First-principles data

* Cr2CuSrO8 (P-1): r2SCAN+U enthalpy of formation -1.9 eV/atom
* RbTlHgCl6 (P312): r2SCAN+rVV10 mn* parallel to the (001) plane 1.0 mₑ, electron mass parallel to the c-axis 0.92 mₑ
* CoF3 (P4/mbm): r2SCAN+U max. atomic-sphere spin moment ms 3.09 μ_B, ΔE (lowest non-altermagnetic order minus lowest altermagnetic order) -66 meV per magnetic atom; vs experiment: CoF3 (R-3c): ordered moment = 4.4 μB (for Co, 4.2 K)
* Au2AsTe (Cm): r2SCAN+rVV10 5d orbital population per Au atom (occupied states) 9.6, occupied Au 5d band center relative to the Fermi level -4.22 eV, 4s orbital population per As atom (occupied states) 1.8, occupied As 4s band center relative to the Fermi level -10.61 eV, 4p orbital population per As atom (occupied states) 3.5, occupied As 4p band center relative to the Fermi level -3.25 eV
* MnFrP (P4/nmm): r2SCAN+rVV10 hole effective mass in the ab plane 0.54 mₑ
* LiCrGeTe3 (P21/m): r2SCAN+rVV10 closest Ge–Te contact distance 2.70 Å, closest Cr–Te contact distance 2.76 Å, closest Li–Te contact distance 2.91 Å
* 2H-LaBr2 (P63/mmc): r2SCAN+rVV10 max. atomic-sphere spin moment ms 0.34 μ_B
* Al2Cu2Ba3F16 (P21): r2SCAN+U closest Al–F contact distance 1.77 Å, closest Cu–F contact distance 1.86 Å, closest Ba–F contact distance 2.60 Å
* Bi2PtS (R-3m): r²SCAN enthalpy of formation -0.2 eV/atom
* AlCeKS4 (P21/m): HSE06 calculated band gap 1.3 eV
* ZnCuV (I4mm): r²SCAN log-log slope of magnetic moment versus volume 2.15, bulk modulus under hydrostatic loading 127 GPa
* SnRh5YP2 (P4/mmm): r²SCAN closest Rh–P contact distance 2.29 Å, closest Rh–Sn contact distance 2.84 Å, closest Y–Rh contact distance 3.04 Å
* Pt4Ni3Ti2 (C2/m): r²SCAN enthalpy of formation -0.7 eV/atom
* Bi2Sc3Sb (Immm): r2SCAN+rVV10 imaginary part of the interband dielectric function at 3 eV 15, imaginary part of the interband dielectric function at 5 eV 8.1
* Ga2Ag2Te3Se (C2): r2SCAN+rVV10 shifted to the HSE06 gap principal refractive index at 589 nm (56° from a) 3.44, refractive index nb at 589 nm 3.50, principal refractive index at 589 nm (axis inclined 29° to c) 3.53
* AlCd2NaF8 (Cmmm): HSE06 calculated band gap 6.4 eV
* Sn2CuHf (P4/nmm): r²SCAN 5d orbital population per Hf atom (occupied states) 3.3, occupied Hf 5d band center relative to the Fermi level -2.33 eV, 3d orbital population per Cu atom (occupied states) 9.7, occupied Cu 3d band center relative to the Fermi level -3.42 eV, 5s orbital population per Sn atom (occupied states) 1.4, occupied Sn 5s band center relative to the Fermi level -7.82 eV
* Ni14VAs (P4/mmm): r²SCAN 4p orbital population per As atom (occupied states) 3.8, occupied As 4p band center relative to the Fermi level -5.98 eV
* C15 Rh2Sm: r²SCAN 5d orbital population per Sm atom (occupied states) 2.1, occupied Sm 5d band center relative to the Fermi level -2.59 eV, 4d orbital population per Rh atom (occupied states) 8.3, occupied Rh 4d band center relative to the Fermi level -2.48 eV
* GaIn3Sr2 (Cm): r²SCAN mean atomic volume 28 Å^3/atom
* TlCu2BrCl2 (P21/m): HSE06 calculated smallest direct gap 3.40 eV, calculated energy gap including spin-orbit interaction 3.10 eV, calculated minimum direct band gap with spin-orbit coupling 3.26 eV
* InMg2BaGe (I4mm): r²SCAN density of states at the Fermi level 0.28 per eV per atom
* CoCuCsBr5 (P-1): r2SCAN+U+rVV10 hull distance 46 meV atom⁻¹, ρ 4.63 g/cc
* Rh3Fe2 (P-3m1): r²SCAN max. atomic-sphere spin moment ms 3.30 μ_B
* Mo4Nd2TlLiO16 (C2/c): r²SCAN (remark: 4f levels left out) pressure derivative of the band gap -171 meV/GPa, calculated dE_g/d ln V 8.00 eV, calculated direct-gap volume deformation potential aV 7.42 eV, bulk modulus under hydrostatic loading 46.8 GPa
* Au3La2Sb (Pmm2): r²SCAN mean Bader atomic volume of lanthanum 22.5 Å³, mean Bader atomic volume of gold 26.8 Å³, mean Bader atomic volume of antimony 29.1 Å³
* AlZn2PtLa (Imm2): r²SCAN 5d orbital population per La atom (occupied states) 2.3, occupied La 5d band center relative to the Fermi level -2.43 eV, 4f orbital population per La atom (occupied states) 0.2, occupied La 4f band center relative to the Fermi level -1.74 eV, 5d orbital population per Pt atom (occupied states) 9.1, occupied Pt 5d band center relative to the Fermi level -3.58 eV
* BaF3 (R-3m): r²SCAN density of states effective mass for electrons 29 mₑ, effective conduction band density of states (300 K) 3.9e+21 cm^-3, mh 7.6 mₑ, valence-band density-of-states effective mass 18 mₑ, effective density of states in the valence band at 300 K 2e+21 cm^-3, valence-band separation Ev1 − Ev2 within the VBM spin channel 0.00 eV
* ScCsF4 (Pmmn): r²SCAN band gap Eg neglecting spin-orbit coupling (r2SCAN) 6.79 eV
* Bi3Ba4SbO12 (C2/m): r²SCAN ρ 7.66 g/cc
* Zn2Au4Y3 (Amm2): r²SCAN (remark: metallic, and in good metals electrons carry most of the heat) K/μ 3.26, longitudinal sound velocity 3.63 km/s, vt 1.70 km/s, mean sound speed 1.91 km/s, Debye temperature 207 K, κL,min 0.52 W/(m·K)
* NiNbZrP (P21/m): r²SCAN unscreened Drude ħω_p 3.59 eV, lowest principal unscreened plasma frequency 2.34 eV, lowest bulk plasmon energy 18.98 eV, solar absorptivity of the opaque material 47 %, T_lum (film thickness 10 nm) 25 %, hyperbolic bandwidth 0.00 eV